{"compound": "Y4SeS2", "space_group": "R-3m, #166", "method": "PBEsol", "density of states within about 0.2 eV of the Fermi level [states/eV per atom]": 0.563}
{"compound": "Sn3Au", "space_group": "C2, #5", "system": "V_Sn⁰ (14-fold site), 32-atom cell", "method": "optPBE-vdW", "density of states within about 0.4 eV of the Fermi level [states/eV per atom]": 0.437}
{"compound": "Pd8MnV2", "space_group": "C2/m, #12", "system": "(100) surface, 13.2 Å film", "method": "HSE06", "remark": "doubtful: the cells may be in different spin or electronic states, so their differences needn't come from the stated change", "density of states within about 0.2 eV of the Fermi level [states/eV per atom]": 0.268, "spin polarisation near the Fermi level [%]": 8.87}
{"compound": "orthorhombic sodium fluoborate", "system": "(100) surface, 10.2 Å film", "method": "r2SCAN", "ionization energy [eV]": 9.9}
{"compound": "manganese metal (Mn)", "space_group": "I-43m, #217", "system": "Co_Mn (site 1 of 4), 1 in 29", "method": "r2SCAN", "remark": "doubtful", "substitution energy [eV]": 1.1}
{"compound": "Ba2AgZn3", "space_group": "Fmmm", "system": "Li substituting for Ag, 1 in 4", "method": "PET-MAD-S 1.6 (machine-learned potential)", "substitution energy [eV]": 0.5}
{"compound": "Hf5C3Sn2", "space_group": "C2/m, #12", "system": "V_Sn⁰, 30-atom cell", "method": "r2SCAN", "mean outward shift of the defect site's first shell of neighbours [Å]": 0.000, "largest shift of a host atom [Å]": 0.051}
{"compound": "Sn2Ag8Mg", "space_group": "C2/m, #12", "system": "(001) surface, 12.7 Å film", "method": "HSEsol", "remark": "doubtful: it includes the strain energy of another functional's geometry", "surface energy [J/m2]": 0.9}
{"compound": "NiZr2P2", "space_group": "P63/mmc, #194", "system": "(11-20) surface, 7.5 Å film", "method": "HSE06", "remark": "doubtful: it includes the strain energy of another functional's geometry", "surface energy [J/m2]": 2.1}
{"compound": "CuHfSi2", "space_group": "P4/nmm, #129", "system": "(100) surface, 7.3 Å film", "method": "r²SCAN+SOC", "calculated band gap [eV]": 0.0}
{"compound": "Y4N2S2Se", "space_group": "C2/m, #12", "system": "(010) surface, 5.7 Å film", "method": "HSE06", "surface energy [J/m2]": 1.3}
{"compound": "Au2Al", "system": "(110) film, about 10 Å thick", "method": "HSE12s", "density of states within about 0.2 eV of the Fermi level [states/eV per atom]": 0.207}
{"compound": "Ni4La6N6Sb3P", "space_group": "Amm2, #38", "method": "r2SCAN", "mean distance from Sb to its nearest neighbour [Å]": 2.096}
{"compound": "Al16Ir7Ti6", "space_group": "Fm-3m, #225", "system": "V_Ir⁰ (site 2 of 2), 29-atom cell", "method": "r2SCAN", "density of states within about 0.4 eV of the Fermi level [states/eV per atom]": 0.481}
{"compound": "AlGaPd6Ba2", "space_group": "R-3, #148", "method": "PBEsol", "remark": "without LO-TO splitting", "highest zone-center phonon frequency [cm-1]": 347}
{"compound": "Sc4Te4Se", "space_group": "C2/m, #12", "system": "(110) surface, 7.5 Å film", "method": "SG4", "density of states within about 0.2 eV of the Fermi level [states/eV per atom]": 0.657}